First-principles data

tetragonal scandium vanadium ruthenium boride Sc2VRu5B2 [P4/mbm, No. 127]; r2SCAN meta-GGA; ε2 at 3 eV excluding the intraband (Drude) term: 23; ε2 at 5 eV excluding the intraband (Drude) term: 11
arsenolite (As4O6) [Fd-3m, No. 227]; r2SCAN+rVV10 shifted to the HSE06 gap; long-wavelength limit of the optical refractive index n∞: 1.88; ε∞: 3.54; refractive index at a wavelength of 589 nm: 1.92; Abbe value: 32; absorption threshold for vertical transitions at α = 1 μm⁻¹: 5.47 eV; calculated energy difference ΔE (absorption onset minus band gap): 0.07 eV [lab value: refractive index 1.755 (isotropic, octahedral form, at 589 nm, made by sublimation)]
monoclinic Pd-Cu-In compound Pd6Cu2In [C2/m, No. 12]; r2SCAN meta-GGA; D(EF): 0.56 per eV per atom
monoclinic (NH4)2MoCl6 [C2/m, No. 12]; r2SCAN+U+rVV10; energy above the convex hull: 0.0 meV/atom; theoretical density: 2.40 g/cm³
triclinic Hf2ON2 [P1, No. 1]; r2SCAN meta-GGA; calculated electronic band gap: 2.41 eV
cubic Ba-Ga-Sn compound BaGa4Sn12 [Im-3, No. 204]; r2SCAN meta-GGA; Ba 5d PDOS at EF (states/eV/Ba atom): 0.22; Ga 4s PDOS at EF (states/eV/Ga atom): 0.058; Ga 4p PDOS at EF (states/eV/Ga atom): 0.19; Sn 5s PDOS at EF (states/eV/Sn atom): 0.082; Sn 5p PDOS at EF (states/eV/Sn atom): 0.46
TiIn [Pnma]; r2SCAN meta-GGA; Ti 3d PDOS per atom integrated over occupied states: 2.9; EF-referenced center of mass of the occupied Ti 3d partial DOS: -1.34 eV; In 5s PDOS per atom integrated over occupied states: 1.1; EF-referenced center of mass of the occupied In 5s partial DOS: -6.09 eV; In 5p PDOS per atom integrated over occupied states: 2.4; EF-referenced center of mass of the occupied In 5p partial DOS: -3.01 eV
cubic Mg-Ta-Ni-Ir compound MgTaNiIr [F-43m, No. 216]; r2SCAN meta-GGA; mean atoms-in-molecules (AIM) basin volume for Mg: 4.9 Å3; mean atoms-in-molecules (AIM) basin volume for Ta: 14.0 Å3; mean atoms-in-molecules (AIM) basin volume for Ni: 15.1 Å3; mean atoms-in-molecules (AIM) basin volume for Ir: 25.2 Å3
monoclinic sodium bismuth indium oxide Na2BiInO4 [P2/m, No. 10]; r2SCAN meta-GGA; principal EFG component Vzz at the Bi site: 7.79 ×10²¹ V/m²; Bi quadrupolar asymmetry parameter ηQ: 0.35; Bi quadrupolar coupling magnitude: 79.5 MHz; highest NQR transition frequency for Bi: 13.1 MHz; principal EFG component Vzz at the In site: 5.19 ×10²¹ V/m²; In quadrupolar asymmetry parameter ηQ: 0.16
tetragonal silver telluride Ag4Te [I4/m, No. 87]; r2SCAN meta-GGA; mean atoms-in-molecules (AIM) basin volume for Ag: 18.3 Å3; mean atoms-in-molecules (AIM) basin volume for Te: 26.0 Å3
Ca4RhAu3 [R-3m]; r2SCAN meta-GGA; calculated band-gap energy (incl. SOC): 0.00 eV
La2Pt6P3 [I41/amd]; r2SCAN meta-GGA; spectral reflectance R(λ) at 450 nm: 41 %; spectral reflectance R(λ) at 550 nm: 43 %; spectral reflectance R(λ) at 633 nm: 49 %; spectral reflectance R(λ) at 650 nm: 50 %